Calculated properties

RPBE + transition-state theory with a kT/h prefactor predicts that a dangling bond on an N atom bonded to two Ga and one Al, near SiO₂/polar-Al₀.₂₅Ga₀.₇₅N interfaces (0.8 Å into the Al0.25Ga0.75N from interface 2, the N face, (000-1), of Al0.25Ga0.75N against SiO2, total charge 0, reaction: N-H → bare N + H on a nearby anion) (remark: one path at one site in one model; not checked against measurements) has a base-10 logarithm of the zero-point-corrected forward rate in s⁻¹ at 125 °C of -1.1 and a base-10 logarithm of the zero-point-corrected forward rate in s⁻¹ at 400 °C of 4.9.
DFT (PBEsol) gives an SnS-type monolayer of PbSnTe2 (Sn and Te above, Pb and Te below) (relaxed from a polar start) (remark: not checked against measurements; it has no polar well) a calculated Eg of 0.80 eV.
hybrid DFT (HSE06) predicts that tetragonal (P42/nmc) HfO₂ co-doped with 3.12 at.% Mg and 3.12 at.% Mo (cation basis) (0 GPa, Hf₃₀MgMoO₆₄ quasirandom supercell, single configuration) (remark: not checked against measurements; the tetragonal cell is distorted, and is tetragonal only on average) has a smallest pseudocubic lattice constant of 5.063 Å, a pseudocubic lattice parameter bpc, with apc ≤ bpc ≤ cpc of 5.068 Å and a longest pseudocubic lattice parameter of 5.198 Å.
r2SCAN+rVV10 predicts that the reaction La-O-H* + Zr(NMe2)4 → La-O-Zr(NMe2)3* + HNMe2 (next cycle's ligand exchange; following O-H* + LaCp3 → O-La(C5H5)2* + CpH and then O-La(C5H5)2* + H2O → O-La(C5H5)(OH)* + CpH and then O-La(C5H5)(OH)* + H2O → O-La(OH)2* + CpH; the grafted La is bonded to two O and two OH of the surface) on α-cristobalite SiO₂(101) at a hydroxyl coverage of 4.9 nm⁻² (one OH per silanol Si) (1.63 nm² supercell) (remark: the starting surface has a lower form) has a ΔE_ZPE of the TS, referenced to infinitely separated reactants of -0.02 eV and a zero-point energy correction to the reaction energy (separated reactants to separated products) of 0.09 eV.
rev-vdW-DF2 with HSE06 band edges predicts that a K_Mg center in ordered Mg₀.₅Zn₀.₅O (#26) (chemically ordered alloy, elemental reservoirs (Δμi = 0 for all species)) (remark: not converged with the cell's size; not checked against measurements) has a formation energy with the Fermi level at midgap of 4.96 eV and a defect charge state q (EF at midgap) of -1 e.
HSE06 ΔSCF on r2SCAN+rVV10 geometries gives a surface O atom (bonded to 4 La; 0.9 Å below the adsorbate-free surface's top heavy atom) beside reacted HCl (split into Cl (on La) and H (on O)) on adsorbate-free hexagonal La₂O₃(0001) (adsorbed at a surface density of 0.83 × 10¹⁴ per cm²) (remark: its lab check passed, but had no case like this; other products may be lower; a little less sure, as it converged slowly) an EB(O 1s) (adsorbate-free surface E_vac = 0, calibrated to one experimental line) of 532.98 eV.
binary-encounter-Bethe (BEB) theory on G0W0 levels//ωB97X-D3(BJ) predicts that gaseous Ru(OH)2 (name: dihydroxoruthenium) (remark: not checked against measurements) has an ionization rate constant Kiz for Maxwellian electrons at Te = 2 eV of 3.5e-16 m³/s, an ionization rate constant Kiz for Maxwellian electrons at Te = 3 eV of 2.6e-15 m³/s, an ionization rate constant Kiz for Maxwellian electrons at Te = 5 eV of 1.6e-14 m³/s and an ionization rate constant Kiz for Maxwellian electrons at Te = 10 eV of 7.5e-14 m³/s.
TASK gives an In dangling bond (backed by two P and one O) with added F near the interface of HfO2 on In-terminated InP(001) (1.0 Å into the InP from interface 2, the lower cation-terminated (001) face of InP against HfO2) (remark: one site in one model; shallow levels aren't counted; a lower structure may be missing; the passivant doesn't stay bonded at the defect; the defect moves or rebonds away from this site; its depth differs with its charge) a stable charge state at the VBM of InP of 2 e and a stable charge state for the Fermi level at the InP conduction band minimum of 0.00 e.